{"formula": "CaRu2GaC", "sg": "Cmcm", "xc": "r2SCAN meta-GGA", "volume [Å3/atom]": 16}
{"formula": "NaTi2O2(AsO4)", "sg": "C2/c", "xc": "r2SCAN meta-GGA", "volume [Å3/atom]": 14}
{"formula": "Pd3Cu3In2", "sg": "Pmmm", "xc": "r2SCAN meta-GGA", "volume [Å3/atom]": 15}
{"formula": "Hf8Pd3Ag", "sg": "P4/mmm", "xc": "r2SCAN meta-GGA", "volume [Å3/atom]": 20}
{"formula": "LaYNi3", "sg": "Cmcm", "xc": "r2SCAN meta-GGA", "volume [Å3/atom]": 19}
{"formula": "SrLaPd2P2", "sg": "P63/mmc", "xc": "r2SCAN meta-GGA", "volume [Å3/atom]": 22}
{"formula": "SrAg4Ga2", "sg": "Cmmm", "xc": "r2SCAN meta-GGA", "volume [Å3/atom]": 21}
{"formula": "Ag3Au", "sg": "I4/mmm", "xc": "r2SCAN meta-GGA", "volume [Å3/atom]": 17}
{"formula": "NaMn2Sb3O6", "sg": "C2/m", "xc": "r2SCAN+U", "volume [Å3/atom]": 14}
{"formula": "PtVSe5", "sg": "Cmcm", "xc": "r2SCAN+rVV10", "volume [Å3/atom]": 21}
{"formula": "double perovskite K2NaGaF6", "xc": "r2SCAN meta-GGA", "volume [Å3/atom]": 14}
{"formula": "Ba2Zn3Bi4", "sg": "Cmce", "xc": "r2SCAN+rVV10", "volume [Å3/atom]": 29}